{"compound": "trigonal ordered In₀.₂₅Al₀.₇₅Sb₀.₂₅As₀.₇₅", "space_group": "P3m1, #156", "system": "cell parameters taken from GaAl₃SbAs₃", "method": "r²SCAN", "mean distance to the nearest neighbour [Å]": 2.469, "mean distance from the In site to its 4 nearest neighbours [Å]": 2.566}
{"compound": "tetragonal Pb₂AlTaO₆", "space_group": "P4/mmm, #123", "method": "rMS-RPBEl", "onset of strong absorption (10 per μm) [eV]": 3.444, "reflectance at 589 nm [%]": 21.57, "refractive index at 589 nm": 2.735, "extinction coefficient at 589 nm": 0.003, "refractive index at 193 nm": 2.005, "extinction coefficient at 193 nm": 2.080}